Calculated properties

When YHBr2 [R3m] is calculated with HSE06 hybrid DFT, the calculated electronic band gap is 4.58 eV.
We ran r2SCAN meta-GGA on Ba1 Ca2 Mg2 [P4/mbm] and found that its calculated electronic band gap is 0.00 eV.
We ran HSE06 hybrid DFT on Cu1 Ni3 Se4 [P-4m2] and found that its calculated electronic band gap is 0.00 eV.
When Ba1 Co1 Cr2 O8 [C2/m] is calculated with HSE06 hybrid DFT, the calculated electronic band gap is 2.55 eV.
We ran HSE06 hybrid DFT on Cs1 Pu1 Rh1 S3 [P21/m] and found that its calculated electronic band gap is 0.00 eV.
When Cs2 F6 W1 [P-3m1] is calculated with HSE06 hybrid DFT, the calculated electronic band gap is 2.02 eV.
We ran HSE06 hybrid DFT on CuCrIrO6 [P-31c] and found that its calculated electronic band gap is 0.85 eV.
When Mg4AuBi [Pmc21] is calculated with r2SCAN meta-GGA, the calculated electronic band gap is 0.00 eV.
We ran r2SCAN meta-GGA on La2Mg4PtAu [Amm2] and found that its calculated electronic band gap is 0.00 eV.
We ran HSE06 hybrid DFT on KLiSn2Cl6 [P1] and found that its calculated electronic band gap is 3.97 eV.
We ran r2SCAN meta-GGA on Ga1 Mg1 Ni1 Rh1 [F-43m] and found that its calculated electronic band gap is 0.00 eV.
When Mn3 S8 V1 [P63mc] is calculated with r2SCAN meta-GGA, the calculated electronic band gap is 0.00 eV.
When As4 Mn1 Ni3 Sr2 [P-4m2] is calculated with HSE06 hybrid DFT, the calculated electronic band gap is 0.00 eV.
When Cr1 Ga3 Mg2 S8 [R-3m] is calculated with HSE06 hybrid DFT, the calculated electronic band gap is 2.33 eV.
We ran HSE06 hybrid DFT on Ca1 O3 Se1 [P21/c] and found that its calculated electronic band gap is 5.66 eV.
We ran HSE06 hybrid DFT on La6As2TeSe3 [C2/m] and found that its calculated electronic band gap is 0.00 eV.